First-principles data

## wurtzite-structure Al0.75Sc0.25N with 16.7% of its cation sites occupied by La, (0001) thin film under -2% biaxial strain, one quasirandom Al28Sc12La8N48 supercell
r²SCAN+rVV10 results
average Born dynamical charge of N transverse to the c axis: -2.98 e
mean Z*∥(N), parallel to c: -3.08 e

## the reaction Ir(cod)* + O* → Ir* + cyclo[CH(O)CH2CH2CHCHCH2CH2CH]* on Ir(211), cod: 1,5-cyclooctadiene
r²SCAN+rVV10//rev-vdW-DF2 results
remark: this method puts whole depositions too far uphill
ΔE of reaction with adsorbates at infinite separation: 1.13 eV

## alpha-quartz SiO2 (P3221), B on Si's site next to interstitial H, charge -1, spin 1/2, about C1 symmetry, nucleus: O with 2 Si at 1.60 to 1.63 Å, 2.35 Å from the atom with the most spin
r²SCAN on HSE06 geometries results
remark: this charge is never the stable one; in a test radical the isotropic part was over 25% off the all-electron value
isotropic hyperfine parameter a for ¹⁷O: -31.1 MHz
anisotropic ¹⁷O hyperfine coupling constant b (A∥ = a + 2b): -4.43 MHz

## gaseous MoCl4(OiPr)⁺, cation of: tetrachloro(isopropoxo)molybdenum
ωB97M-V//ωB97X-D3(BJ) results
remark: the ion is at best metastable
2S+1 (ground state): 1

## splitting of CHCN* into CH* and CN* on the RuAl(100) surface with aluminum as the outermost layer
harmonic transition-state theory on RPBE//rev-vdW-DF2 results
log10 kf(200 °C) in s⁻¹: -10.0
log10 kf(300 °C) in s⁻¹: -6.0
log10 kf(400 °C) in s⁻¹: -3.2
log10 of the reverse rate constant in s⁻¹ at 300 °C, per site at unit coverages: -0.5

## gaseous Ru(CO)4(thf), name: tetracarbonyl(tetrahydrofuran)ruthenium
ωB97X-D3(BJ) results
distance from the Ru centre to the nearest ligand C atom: 1.858 Å
longest center-to-ligand Ru–C distance: 1.945 Å
r(Ru-O) (center to ligand): 2.194 Å
C-Ru-C bond angle (min.): 91 °
maximum C-Ru-C angle: 122 °
smallest C–Ru–O bond angle: 88 °

## Mo2CoB2 (Immm, #71)
r²SCAN with spin–orbit coupling + Boltzmann transport results
remark: the same calculation in r2SCAN missed its lab check
electron mean free path in the a direction at 295 K, as the ρλ product over the electron-phonon resistivity: 4.99 nm
λb at 295 K, electron mean free path from (ρλ)_b/ρph,b: 5.31 nm
electron mean free path in the c direction at 295 K, as the ρλ product over the electron-phonon resistivity: 5.14 nm
λe along a (current-weighted, T = 295 K): 5.30 nm
current-weighted electron mean free path along the b axis at 295 K: 5.77 nm
current-weighted electron mean free path along the c axis at 295 K: 5.52 nm

## the reaction SiHCH3* → CH3* + SiH* on Si-terminated IrSi(011) (axes b < a < c)
rev-vdW-DF2 results
remark: this method missed its lab check
Ea from the adsorbed reactant: 0.85 eV

## N_O defect in amorphous InGaZnO4 with a low mass density of 5.53 g cm⁻³, on a fourfold-coordinated O site with In neighbors at 2.13, 2.16, 2.22 and 2.34 Å in the defect-free host
DD-PBE0 results
remark: a learned potential made the glass; not checked against measurements, and a related check on crystals missed; a single hole may be bound too weakly; one site in one model
effective correlation energy U_eff: 0.01 eV

## bixbyite In2O3 (Ia-3), Ge on In's site next to N on O's site, charge 0, on the In site with 6 O at 2.18 Å, atom: In with 1 N at 2.15 Å and 5 O at 2.15 to 2.26 Å, 2.1 Å from the defect
PBEsol ΔSCF on r²SCAN geometries results
remark: such values missed their lab check, which had only other elements
In 3d core-level shift relative to the same site in the perfect crystal: -0.24 eV
In 3d core-level binding energy shift relative to the average over In sites in the perfect crystal: -0.23 eV

## hydroxylated (-111) surface of monoclinic HfO2 with 2.3 terminal and 2.3 bridging OH groups per nm², surface Hf atom (bonded to 6 O, and to O of the adsorbate; 1.6 Å below the adsorbate-free surface's top heavy atom; one of 2 alike) beside intact adsorbed RuO4, coverage 0.76 × 10¹⁴ cm⁻²
r²SCAN on r²SCAN+rVV10 geometries results
ground-state q_Bader(Hf): 2.66 e
final-state Bader charge of Hf, including the core-hole charge: 2.82 e
difference between the highest and lowest initial-state Hf 4f7/2 shifts of like atoms: 0.11 eV

## (2×1)-reconstructed Ge(100) surface with each dimer atom capped by a single H, band of the symmetric C-H stretch of CH3 bonded to Si (3 modes per cell) at the reacting site after the step Ge-H* + SiMe3(NMe2) → Ge-SiMe3* + HNMe2, A_cell = 1.3 nm²
rev-vdW-DF2 results
remark: the product may have lower forms
d_avg of the bonds involved in the stretching mode: 1.103 Å